{"compound": "Pd₈Te₂Se", "space_group": "C2/m", "method": "r²SCAN", "volume-normalised absorption cross-section of a small spherical particle in water over 400–700 nm [μm²/μm³]": 17, "volume-normalised absorption cross-section of a small spherical particle in water over 700–1350 nm [μm²/μm³]": 5.6}
{"compound": "Pd₁₄MgSb", "space_group": "P4/mmm", "method": "r²SCAN", "volume-normalised absorption cross-section of a small spherical particle in water over 400–700 nm [μm²/μm³]": 18, "volume-normalised absorption cross-section of a small spherical particle in water over 700–1350 nm [μm²/μm³]": 3.8}
{"compound": "NiY₂Si", "space_group": "P2₁/m", "method": "r²SCAN", "volume-normalised absorption cross-section of a small spherical particle in water over 400–700 nm [μm²/μm³]": 20, "volume-normalised absorption cross-section of a small spherical particle in water over 700–1350 nm [μm²/μm³]": 5.9}
{"compound": "Zn₃Sb₂", "space_group": "P4̄2₁m", "method": "r²SCAN", "volume-normalised absorption cross-section of a small spherical particle in water over 400–700 nm [μm²/μm³]": 6.8, "volume-normalised absorption cross-section of a small spherical particle in water over 700–1350 nm [μm²/μm³]": 1.7}
{"compound": "ZnAu₂AgMg", "space_group": "P2₁/m", "method": "r²SCAN", "volume-normalised absorption cross-section of a small spherical particle in water over 400–700 nm [μm²/μm³]": 19, "volume-normalised absorption cross-section of a small spherical particle in water over 700–1350 nm [μm²/μm³]": 2.2}
{"compound": "La3Ni2Ge7", "space_group": "Cmmm", "method": "r²SCAN", "volume-normalised absorption cross-section of a small spherical particle in water over 400–700 nm [μm²/μm³]": 15, "volume-normalised absorption cross-section of a small spherical particle in water over 700–1350 nm [μm²/μm³]": 4.2}
{"compound": "Zn₃AgY₂", "space_group": "Fmmm", "method": "r²SCAN", "volume-normalised absorption cross-section of a small spherical particle in water over 400–700 nm [μm²/μm³]": 33, "volume-normalised absorption cross-section of a small spherical particle in water over 700–1350 nm [μm²/μm³]": 5.1}
{"compound": "InScSr", "space_group": "P6₃/mmc", "method": "r²SCAN", "volume-normalised absorption cross-section of a small spherical particle in water over 400–700 nm [μm²/μm³]": 22, "volume-normalised absorption cross-section of a small spherical particle in water over 700–1350 nm [μm²/μm³]": 5.1}
{"compound": "AgNi2AuO4", "space_group": "P-6m2", "method": "r²SCAN+U", "volume-normalised absorption cross-section of a small spherical particle in water over 400–700 nm [μm²/μm³]": 14, "volume-normalised absorption cross-section of a small spherical particle in water over 700–1350 nm [μm²/μm³]": 20}
{"compound": "Ag₂Ca", "space_group": "P6/mmm", "method": "r²SCAN", "volume-normalised absorption cross-section of a small spherical particle in water over 400–700 nm [μm²/μm³]": 31, "volume-normalised absorption cross-section of a small spherical particle in water over 700–1350 nm [μm²/μm³]": 7.2}
{"compound": "AlY₄Se₂S", "space_group": "P2/m", "method": "r²SCAN", "volume-normalised absorption cross-section of a small spherical particle in water over 400–700 nm [μm²/μm³]": 26, "volume-normalised absorption cross-section of a small spherical particle in water over 700–1350 nm [μm²/μm³]": 10}
{"compound": "CaMgPtGa", "space_group": "Cmc21", "method": "r²SCAN", "volume-normalised absorption cross-section of a small spherical particle in water over 400–700 nm [μm²/μm³]": 24, "volume-normalised absorption cross-section of a small spherical particle in water over 700–1350 nm [μm²/μm³]": 5.1}